Computed values

When a (100)-oriented tetragonal ZrVSb surface (space group I4/mmm, tetragonal) (slab thickness = 8.0 Å) is calculated with r2SCAN, the density of states within about 0.2 eV of the Fermi level is 0.668 states/eV per atom. We ran HSE06 on Oᵢ[0] in orthorhombic CaMg₃O₄ (space group Pmmm, orthorhombic) (calculated in a cell of 32 atoms) and found that its computed widest gap near the Fermi level is 6.079 eV and its computed gap between filled and empty levels is 6.079 eV. We ran r2SCAN on tetragonal YUBi₂ (space group P4/mmm, tetragonal) and found that its volume is 33 Å³ per atom. When Br_Se (next to 3 As) in trigonal Sn₂As₂Se₅ (space group P3̄m1, trigonal) (substituted fraction x = 1/20) is calculated with HSE06 (remark: doubtful: the cells may differ in a second way, such as a distortion that only some of them made, so their differences needn't come from the stated change), the computed widest gap near the Fermi level is 0.581 eV. When Sr_Ba (site 1 of 2) in trigonal NaBa₃Ru₂O₉ (space group P3̄m1, trigonal) (substituted fraction x = 1/6) is calculated with vdW-DF (remark: doubtful: it includes the strain energy of another functional's geometry), the substitution energy is 0.2 eV. We ran r2SCAN on monoclinic InAl₂GaP₃As (space group Pm, monoclinic) and found that its volume is 22 Å³ per atom. We ran r2SCAN on a (100)-oriented slab of ScHfCu (film thickness ~8 Å) and found that its density of states within about 0.2 eV of the Fermi level is 1.207 states/eV per atom. When a (010)-oriented orthorhombic PbCdSnTe₃ surface (space group Imm2, orthorhombic) (slab thickness = 9.4 Å) is calculated with PBEsol, the surface energy is 0.3 J/m². When Pd substituting for Rh in RhSn2 (space group I4/mcm) (1 in 8) is calculated with r²SCAN+SOC, the substitution energy is 0.2 eV. We ran HSE12s on tetragonal MoCo₂Ni (space group I4̄m2, tetragonal) and found that its density of states within about 0.2 eV of the Fermi level is 0.374 states/eV per atom, its spin polarisation near the Fermi level is -1.85 % and its largest spin moment on one atom is 2.413 μB. When Y2ZrRh3 (space group P-3m1) is calculated with r2SCAN, the formation energy is -0.9 eV per atom. We ran PBEsol+D3(BJ) on Cu_Cd in wurtzite CdSe (space group P6₃mc, hexagonal) (substituted fraction x = 1/18) (remark: doubtful) and found that its net spin moment of the cell is 0.039 μB and its largest spin moment on one atom is 0.012 μB.